Computed values

With DFT-PBE, we obtain for the (11-20) surface of GaAl2Sb3 in P3m1 (4.4 Å film) a γ_surf of 0.42 J m⁻².

Calculations on a Heusler ScCu2In(110) slab (6.8 Å slab) with WC (remark: doubtful: it includes the strain energy of another functional's geometry) yield a γ_surf of 1.64 J m⁻².

Calculations on a RuCuAl2(110) slab in P4/mmm, #123 (8.6 Å slab) with SevenNet-l3i5 (machine-learned potential) yield a γ_surf of 1.62 J m⁻².

With DFT-PBEsol, we obtain for a PdGa2Al2Ge(11-20) slab in R3m, #160 (8.6 Å slab) a γ_surf of 0.91 J m⁻².

Calculations on a titanium(II) selenide(10-10) slab in P63/mmc, #194 (11.6 Å slab) with DFT-PBEsol yield a γ_surf of 1.07 J m⁻².

Calculations on a monoclinic caustic soda(010) slab in P21/m, #11 (6.8 Å slab) with SCAN (remark: doubtful: it includes the strain energy of another functional's geometry) yield a γ_surf of 0.53 J m⁻².

With MACE-MPA-0 (machine-learned potential), we obtain for the (100) surface of GaAl2AsSb2 in Imm2 (8.5 Å film) a γ_surf of 0.49 J m⁻².

Calculations on an α-cristobalite-like carbon dioxide(100) slab (8.0 Å slab) with DFT-r2SCAN yield a γ_surf of 0.13 J m⁻².

With DFT-r2SCAN, we obtain for a lithium fluoride(110) slab (7.2 Å slab) a γ_surf of 0.94 J m⁻². Measurements on LiF (Fm-3m) find a surface energy of 0.34 J/m² (experimental).

With MACE-MPA-0 (machine-learned potential), we obtain for a Mg2Hg(100) slab in Pnma, #62 (6.1 Å slab) a γ_surf of 0.59 J m⁻².

Calculations on the (11-20) facet of niccolite (nickel monoarsenide) (7.3 Å slab) with DFT (LDA) (remark: doubtful: it includes the strain energy of another functional's geometry) yield a γ_surf of 1.35 J m⁻².

Calculations on a CsGaS2-mC16(001) slab (5.5 Å slab) with DFT-r2SCAN yield a γ_surf of 0.40 J m⁻².